First-principles data

crystal	symmetry	system	functional	surface energy [J/m^2]
Hf4N5	I4/m	(100) surface	r²SCAN	1.7
YTa2O5N	Pc	(110) surface	r²SCAN	1.5